DFT results

formula  symmetry  method  volume [Å³/atom]
YGeO  P21/m  r²SCAN  18.3